Computed values

As4 Hf1 Ni2 Pd2 Ti1 Zr1 (Pm), neutral As-site vacancy (7-fold site), 44 atoms per supercell, pure elements as reference; AM05 (remark: doubtful: it includes the strain energy of another functional's geometry); formation energy 3.45 eV
Co-Pt compound CoPt4 (I4/mmm), neutral Pt-site vacancy (next to 12 Pt), periodic cell with 25 atoms; PBEsol; D(E) averaged from about 0.4 eV below to about 0.4 eV above EF 1.241 states/eV per atom; spin polarisation near the Fermi level -18.49 %; total spin magnetic moment of the cell 13.89 Bohr magnetons; max. atomic spin moment ms 1.988 Bohr magnetons
Zr-Pd-Ni-Al compound Zr2Pd3NiAl2 (P3m1); MACE-MPA-0 (machine-learned potential); min. optical phonon freq. at Γ (imag. as negative) 79.37 cm-1
H1 Ho1 O1 (F-43m); PBEsol; ΔHf -2.23 eV per atom
Li2US3 (lithium uranium sulfide) (C2/m), neutral interstitial S, 36 atoms per supercell, pure elements as reference; r2SCAN (remark: doubtful: it includes the strain energy of another functional's geometry); formation energy 1.19 eV
ilmenite-type magnesium metagermanate (R-3), P substituting for Mg, 1 out of 8; r2SCAN; lattice parameter a 4.992 angstrom; c 14.06 angstrom; average distance from the dopant site to its 6 nearest neighbors 2.170 angstrom; volume change per atom 4.372 %
K2ZrTaO6 (potassium zirconium tantalum oxide) (Fm-3m); r2SCAN+SOC; D(E) averaged from about 0.4 eV below to about 0.4 eV above EF 0.479 states/eV per atom
SrMg2H6 (strontium magnesium hydride) (P-31m); PBEsol (remark: without LO-TO splitting); highest optical phonon frequency at Γ 1321 cm-1
Ag2MnCr2S6 (silver manganese chromium sulfide) (C2/m), (010)-oriented surface, 5.1 Å thick layer; LDA; vacuum work function 5.20 eV
Mg-Y-Ir-Zn compound MgY3Ir3Zn2 (Amm2), (010)-oriented surface, 18.3 Å thick layer; PET-MAD-S 1.6 (machine-learned potential); E_surf 1.55 J m⁻²
CuC4N2H4Cl2, neutral antisite C on the N sublattice in a sheet, periodic cell with 26 atoms; r2SCAN; total spin magnetic moment of the cell 1 Bohr magnetons; max. atomic spin moment ms 0.601 Bohr magnetons
Al6 As5 P1 (C2); vdW-DF-cx; calculated energy gap 1.39 eV